Calculated properties

BaSrMgS2I2 [I4mm]
functional: LDA
hole mass (harmonic mean over directions): 0.788 m_e

Sr2SnO2S2 [C2/m], (010) surface, 9.5 Å film
functional: r2SCAN
electron affinity: 1.70 eV

Nb4GaC2P [P-6m2], Sn substituting for Ga, 1 in 4
functional: rev-vdW-DF2
remark: doubtful: it includes the strain energy of another functional's geometry
substitution energy: 0.65 eV

La4Ti2N4TeS3 [Amm2]
functional: SevenNet-l3i5 (machine-learned potential)
highest zone-centre vibration of the computed cell: 693.4 cm⁻¹
energy of mixing from La2TiN2S2 and La2TiN2Te2 in the I4/mmm structure: 30.49 meV/atom

Ir2NiCu2Al3 [Cmm2], neutral Cu vacancy, 32 atoms per supercell, pure elements as reference
functional: r2SCAN
formation energy: 1.05 eV

LaRuIrB2 [I-4m2]
functional: r2SCAN+SOC
density of states within about 0.2 eV of the Fermi level: 0.250 states/eV per atom

MgB7 (magnesium heptaboride) [C2/m], Cd substituting for B (site 2 of 5), 1 of 56 replaced
functional: PET-OMat-S (machine-learned potential)
substitution energy: 6.15 eV

BaPt4B4 [I4/m], Al substituting for B, 1 of 12 replaced
functional: r2SCAN+SOC
density of states within about 0.4 eV of the Fermi level: 0.249 states/eV per atom

Sc3Ti5N8 [R-3m], O substituting for N (next to 3 Sc and 3 Ti), 12.5% O doping
functional: r2SCAN
lattice constant a: 6.108 Å
lattice constant c: 14.99 Å
mean distance from the doped site to its 6 nearest neighbours: 2.203 Å
change in volume per atom: 0.065 %

HfSn4SSe9, As substituting for Se (site 2 of 9) in a sheet, 1 in 18
functional: mBEEF
remark: doubtful
work function: 6.19 eV

Co4Ga3Ge(110) slab [P4/mmm], 4.0 Å thick
functional: HSE12
remark: doubtful
work function: 4.33 eV

D03 Fe3Ga, Hg substituting for Ga, 25% Hg doping
functional: r2SCAN
net spin moment of the cell: 31.74 μB
largest spin moment on one atom: 2.819 μB